{"compound": "gaseous tBuCOOH⁺", "system": "doublet, cation of: pivalic acid", "method": "ωB97X-D3(BJ)", "least positive Hirshfeld partial charge among the CH3 groups [e]": 0.12, "highest q_Hirshfeld among the CH3 groups [e]": 0.16, "minimum Hirshfeld atomic charge among C atoms with no attached H [e]": 0.06, "highest Hirshfeld atomic charge of any C without C–H bonds [e]": 0.31, "Hirshfeld group charge of OH [e]": 0.20, "Hirshfeld charge on the O atom not bonded to H [e]": 0.00}
{"compound": "gaseous NHSiMe3⁻", "system": "singlet, anion of: trimethylsilylaminyl radical", "method": "ωB97X-D3(BJ)", "least positive Hirshfeld partial charge among the CH3 groups [e]": -0.22, "highest q_Hirshfeld among the CH3 groups [e]": -0.20, "Hirshfeld charge of the silicon atom [e]": 0.28, "Hirshfeld group charge of NH [e]": -0.63}
{"compound": "gaseous Hthd⁻", "system": "doublet, anion of: 2,2,6,6-tetramethyl-3,5-heptanedione (enol)", "method": "ωB97X-D3(BJ)", "remark": "more diffuse functions might bind the anion more; the ion is at best metastable", "least positive Hirshfeld partial charge among the CH3 groups [e]": -0.03, "highest q_Hirshfeld among the CH3 groups [e]": -0.01, "minimum Hirshfeld atomic charge among C atoms with no attached H [e]": -0.08, "highest Hirshfeld atomic charge of any C without C–H bonds [e]": -0.02, "Hirshfeld group charge of OH [e]": -0.13, "Hirshfeld group charge of CH [e]": -0.15}
{"compound": "gaseous tBuCHO⁺", "system": "doublet, cation of: 2,2-dimethylpropanal", "method": "ωB97X-D3(BJ)", "least positive Hirshfeld partial charge among the CH3 groups [e]": 0.13, "highest q_Hirshfeld among the CH3 groups [e]": 0.15, "Hirshfeld charge on the C atom not bonded to H [e]": 0.07, "Hirshfeld group charge of CH [e]": 0.45, "Hirshfeld charge of the oxygen atom [e]": 0.04, "Hirshfeld spin population per CH3 group (minimum value)": 0.03}
{"compound": "gaseous AcOtBu⁺", "system": "doublet, cation of: tert-butyl acetate", "method": "ωB97X-D3(BJ)", "least positive Hirshfeld partial charge among the CH3 groups [e]": 0.11, "highest q_Hirshfeld among the CH3 groups [e]": 0.27, "minimum Hirshfeld atomic charge among C atoms with no attached H [e]": 0.10, "highest Hirshfeld atomic charge of any C without C–H bonds [e]": 0.29, "algebraically smallest Hirshfeld charge of an individual oxygen atom [e]": -0.04, "max. Hirshfeld charge on one O atom [e]": 0.07}
{"compound": "gaseous PGMEA", "system": "name: 1-methoxy-2-propyl acetate", "method": "ωB97X-D3(BJ)", "least positive Hirshfeld partial charge among the CH3 groups [e]": 0.03, "highest q_Hirshfeld among the CH3 groups [e]": 0.11, "algebraically smallest Hirshfeld charge of an individual oxygen atom [e]": -0.28, "max. Hirshfeld charge on one O atom [e]": -0.12, "Hirshfeld group charge of CH2 [e]": 0.08, "Hirshfeld group charge of CH [e]": 0.09}
{"compound": "gaseous dmamp⁻", "system": "singlet, anion of: 1-dimethylamino-2-methyl-2-propoxyl radical", "method": "ωB97X-D3(BJ)", "least positive Hirshfeld partial charge among the CH3 groups [e]": -0.11, "highest q_Hirshfeld among the CH3 groups [e]": -0.01, "Hirshfeld charge of the nitrogen atom [e]": -0.18, "Hirshfeld group charge of CH2 [e]": -0.01, "Hirshfeld charge on the C atom not bonded to H [e]": -0.04, "Hirshfeld charge of the oxygen atom [e]": -0.51}
{"compound": "gaseous NMe2Pr", "system": "name: N,N-dimethylpropylamine", "method": "ωB97X-D3(BJ)", "least positive Hirshfeld partial charge among the CH3 groups [e]": 0.00, "highest q_Hirshfeld among the CH3 groups [e]": 0.05, "least positive Hirshfeld partial charge among the CH2 groups [e]": 0.00, "highest q_Hirshfeld among the CH2 groups [e]": 0.04, "Hirshfeld charge of the nitrogen atom [e]": -0.16}